Computed values

Task: estimate the r2SCAN meta-GGA result for a-Si₂₄Al₁₃.₄Ca₂O₄₁.₈N₁₈.₈ (remark: a learned potential made the glass).
Answer: static dielectric constant ε0 7.33

Task: estimate the r2SCAN meta-GGA result for a-Hf₁₉.₁Zr₁₆.₉O₄₈N₁₆ (remark: a learned potential made the glass).
Answer: static dielectric constant ε0 26.7

Q: What does r2SCAN meta-GGA give for a-Sn-Al-O (cation ratio Sn:Al = 71:29) (remark: a learned potential made the glass)?
A: The static dielectric constant ε0 is 13.4.

Task: estimate the r2SCAN meta-GGA result for amorphous Si83Al17 oxynitride with 54% N (remark: a learned potential made the glass).
Answer: static dielectric constant ε0 6.98